Computed values

crystal  space group  system  theory  remark  result  experimental value
trigonal ordered Cd0.5Zn0.5Se0.5Te0.5  P3m1  (11-20) face, 4.3 Å slab  PBE+D3(BJ)  doubtful: it includes the strain energy of another functional's geometry  surface energy per unit area 0.28 J/m^2  -
RbSb2S4  P-1  -  PET-MAD-S 1.6+D3(BJ) (machine-learned potential)  doubtful: it relaxed to a cell whose proportions differ from the given one's by over 8%  K0 19 GPa  -
hcp Ir  P6_3/mmc  (10-10) face, 7.1 Å slab  r²SCAN+rVV10  -  calculated energy band gap 0.00 eV  bulk Ir (phase not stated): band gap = 0 eV (metallic, no gap)
rhombohedral ordered GaP0.4As0.4Sb0.2  R3m  (11-20) face, 4.1 Å slab  DFT (LDA)  -  ionization potential 5.42 eV  -